Computed values

Crystal	Symmetry	Functional	Result
In₄Ag₂Ba	Cmmm	r²SCAN	E_f -0.28 eV atom⁻¹
Np₃LiRb₄O₁₂	I4/mmm	r2SCAN+U	nearest-neighbour Np–O distance 1.88 angstrom; nearest-neighbour Li–O distance 2.43 angstrom; nearest-neighbour Rb–O distance 3.05 angstrom
IrKAsO₆	P312	r²SCAN	Curie-Weiss temperature θCW -418 K
Ni₃Mn₂La	P6/mmm	r²SCAN	plasma energy 4.17 eV; root-mean-square Fermi velocity 4.59 ×10⁵ m/s; resistivity–mean free path product (ρλ) 13.8 ×10⁻¹⁶ Ω m²; minimum unscreened plasma frequency 3.73 eV; largest principal plasma frequency 4.94 eV; product of resistivity and electron mean free path along the most favourable axis 9.17 ×10⁻¹⁶ Ω m²